Calculated properties

crystal; system; method; remark; result
Mo(CO)6 on clean monoclinic ZrO2(-111); non-dissociative adsorption, θ = 0.75 nm⁻²; r2SCAN+rVV10; -; "substrate deformation energy E_def,sub 1.61 eV; adsorbate distortion energy 2.14 eV; interaction energy of the strained adsorbate and surface in the distortion/interaction analysis -5.16 eV; Ec^nl contribution to E_ads -0.62 eV"
W(NtBu)2(NMe2)2 adsorbed on bare α-Al2O3(0001); coverage 0.73 per nm², intact; r2SCAN+rVV10; -; "substrate deformation energy E_def,sub 1.60 eV; adsorbate distortion energy 3.64 eV; interaction energy of the strained adsorbate and surface in the distortion/interaction analysis -9.21 eV; Ec^nl contribution to E_ads -1.20 eV"
trimethyl(pyrrolidino)silane adsorbed on amorphous SiO2 with 2.1 OSiMe3 and 2.1 OH per nm²; coverage 0.69 per nm², intact; r2SCAN+rVV10; "one small patch, and a learned potential made the glass; the surface is metastable, as it has a lower form"; "substrate deformation energy E_def,sub 0.08 eV; adsorbate distortion energy 0.02 eV; interaction energy of the strained adsorbate and surface in the distortion/interaction analysis -0.79 eV; Ec^nl contribution to E_ads -0.59 eV"
adsorbed Mo(CO)6 on hydroxylated bixbyite-type Y2O3(111), 3.1 bridging OH/nm²; non-dissociative adsorption, θ = 0.52 nm⁻²; r2SCAN+rVV10; a bond of the surface opens; "substrate deformation energy E_def,sub 4.87 eV; adsorbate distortion energy 3.10 eV; interaction energy of the strained adsorbate and surface in the distortion/interaction analysis -9.57 eV; Ec^nl contribution to E_ads -0.57 eV"
AlMe2Cl adsorbed on amorphous Si3N4 with 4.3 NH2 and 4.3 NH per nm²; coverage 0.86 per nm², intact; r2SCAN+rVV10; "one small patch, and a learned potential made the glass; the surface is metastable, as it has a lower form"; "substrate deformation energy E_def,sub 0.50 eV; adsorbate distortion energy 0.57 eV; interaction energy of the strained adsorbate and surface in the distortion/interaction analysis -3.05 eV; Ec^nl contribution to E_ads -0.35 eV"
HfCl4 on clean monoclinic HfO2(-111); non-dissociative adsorption, θ = 0.76 nm⁻²; r2SCAN+rVV10; partly dissociated, with a bond stretched by over 18%; "substrate deformation energy E_def,sub 2.48 eV; adsorbate distortion energy 3.01 eV; interaction energy of the strained adsorbate and surface in the distortion/interaction analysis -8.97 eV; Ec^nl contribution to E_ads -0.70 eV; change in zero-point energy upon adsorption 0.03 eV; highest harmonic ν̃ of the adsorbate 372 cm⁻¹"
NH/TiN(100), clean surface; non-dissociative adsorption, θ = 0.86 nm⁻²; r2SCAN+rVV10; "the program warned about an electronic state; a bond of the surface opens"; "substrate deformation energy E_def,sub 1.69 eV; adsorbate distortion energy 0.02 eV; interaction energy of the strained adsorbate and surface in the distortion/interaction analysis -5.68 eV; Ec^nl contribution to E_ads -0.06 eV; change in zero-point energy upon adsorption 0.15 eV; highest harmonic ν̃ of the adsorbate 3574 cm⁻¹"
HCl on clean monoclinic WO3(001); non-dissociative adsorption, θ = 0.92 nm⁻²; r2SCAN+rVV10; -; "substrate deformation energy E_def,sub 0.16 eV; adsorbate distortion energy 0.05 eV; interaction energy of the strained adsorbate and surface in the distortion/interaction analysis -0.86 eV; Ec^nl contribution to E_ads -0.19 eV; change in zero-point energy upon adsorption 0.05 eV; highest harmonic ν̃ of the adsorbate 2177 cm⁻¹"